Computed values

compound  space group  system  method  remark  phonon thermal conductivity at 200 K [W/m·K]  phonon thermal conductivity at 400 K [W/m·K]  phonon thermal conductivity at 600 K [W/m·K]
α-gallium sesquioxide  -  Hf<sub>Ga</sub> center, charge +1, no free-carrier scattering, 1e20 defects/cm³, averaged over directions  r²SCAN + T-matrix and Boltzmann transport  this method missed its lab check on dopants that give free carriers; the defect's scattering is probably a little low  21.6  10.3  6.97
germanium (Ge)  -  C<sub>i</sub> center, charge +1, 1 unpaired electron, no free-carrier scattering, 1e20 defects/cm³  PBEsol (partly with r²SCAN force constants) + T-matrix and Boltzmann transport  the same calculation in r2SCAN missed its lab check on dopants that give free carriers; leaves out scattering by the defect's spin or reorientation; rough, as its electronic state depends on the k-points; the host's gap nearly or wholly closes in this functional; the force constants are rough; sensitive to a small gap between the defect's levels  37.6  21.7  15.2
bixbyite diindium trioxide  -  Cr<sub>In</sub> center, C2-symmetric In site, charge +1, 2 unpaired electrons, no free-carrier scattering, 1e20 defects/cm³  HSE06 (partly with r²SCAN force constants) + T-matrix and Boltzmann transport  the same calculation in r2SCAN missed its lab check on dopants that give free carriers; the defect's scattering is probably a little low; leaves out scattering by the defect's spin or reorientation  19.7  8.82  6.00
gallium mononitride (GaN)  -  O<sub>i</sub> center, charge -2, no free-carrier scattering, 1e20 defects/cm³, averaged over directions  r²SCAN + T-matrix and Boltzmann transport  this method missed its lab check on dopants that give free carriers; the defect's scattering is probably a little low  136  78.0  57.8
3C-SiC  F-43m  Na on Si's site, neutral, 3 unpaired electrons, 1e20 defects/cm³  PBEsol (partly with r²SCAN force constants) + T-matrix and Boltzmann transport  the same calculation in r2SCAN missed its lab check; leaves out scattering by the defect's spin or reorientation; may not be converged in the phonon mesh; the change in the bonds probably reaches beyond the atoms calculated; from a small supercell, whose images affect the defect strongly  292  157  112
aluminium arsenide (AlAs)  -  N<sub>As</sub> center, neutral, 1e20 defects/cm³  HSE06 (partly with r²SCAN force constants) + T-matrix and Boltzmann transport  the same calculation in r2SCAN missed its lab check  67.5  37.7  26.5
zinc-blende GaAs  F-43m  Si on Ga's site, charge +1, no free-carrier scattering, 1e20 defects/cm³  HSE06 (partly with r²SCAN force constants) + T-matrix and Boltzmann transport  the same calculation in r2SCAN missed its lab check on dopants that give free carriers; the defect's scattering is probably a little low  56.6  28.1  18.4
aluminium nitride (AlN)  -  Pb<sub>Al</sub> center, charge +1, no free-carrier scattering, 1e20 defects/cm³, averaged over directions  r²SCAN + T-matrix and Boltzmann transport  this method missed its lab check on dopants that give free carriers; the defect's scattering is probably a little low  143  96.1  71.1
IGZO (ZnInGaO<sub>4</sub>)  R3m  B<sub>In</sub> center, ordered model, neutral, B relaxed off the site, like an interstitial beside a vacancy, 1e20 defects/cm³, averaged over directions  PBEsol (partly with r²SCAN force constants) + T-matrix and Boltzmann transport  the same calculation in r2SCAN missed its lab check; the real, disordered material conducts heat much less well  24.0  12.1  8.21
indium monoarsenide (InAs)  -  Ti<sub>In</sub> center, charge +1, no free-carrier scattering, 1e20 defects/cm³  r²SCAN + T-matrix and Boltzmann transport  this method missed its lab check on dopants that give free carriers; the defect's scattering is probably a little low; the host's gap nearly or wholly closes in this functional  22.6  12.2  8.10
α-aluminum(III) oxide  -  F<sub>O</sub> center, charge +1, no free-carrier scattering, 1e20 defects/cm³, averaged over directions  HSE06 (partly with r²SCAN force constants) + T-matrix and Boltzmann transport  the same calculation in r2SCAN missed its lab check on dopants that give free carriers; the defect's scattering is probably a little low  65.1  24.5  15.7
BN  F-43m  Ta on B's site, neutral, 2 unpaired electrons, 1e20 defects/cm³  HSE06 (partly with r²SCAN force constants) + T-matrix and Boltzmann transport  the same calculation in r2SCAN missed its lab check; leaves out scattering by the defect's spin or reorientation; the force constants are rough  289  281  250
diamond (carbon)  -  Mg<sub>C</sub> center, charge -2, no free-carrier scattering, 1e20 defects/cm³  HSE06 (partly with r²SCAN force constants) + T-matrix and Boltzmann transport  the same calculation in r2SCAN missed its lab check on dopants that give free carriers; from a small supercell, whose images affect the defect strongly  1450  569  462
zinc-blende Ge<sub>0.5</sub>Si<sub>0.5</sub>  F-43m  O<sub>i</sub> center, ordered model, neutral, 1e20 defects/cm³  PBEsol (partly with r²SCAN force constants) + T-matrix and Boltzmann transport  the same calculation in r2SCAN missed its lab check; from a small supercell, whose images affect the defect strongly; the real, disordered material conducts heat much less well; rough, as an atom is too loosely held to be harmonic  91.0  49.6  34.6
diamond cubic Si  Fd-3m  B on Si's site, charge -1, no free-carrier scattering, 1e20 defects/cm³  HSE06 (partly with r²SCAN force constants) + T-matrix and Boltzmann transport  the same calculation in r2SCAN missed its lab check on dopants that give free carriers  229  98.9  63.7
zinc monoxide (ZnO)  -  Li<sub>Zn</sub> center, charge -1, no free-carrier scattering, 1e20 defects/cm³, averaged over directions  HSE06 (partly with r²SCAN force constants) + T-matrix and Boltzmann transport  the same calculation in r2SCAN missed its lab check on dopants that give free carriers; the defect's scattering is probably a little low  69.9  31.8  19.9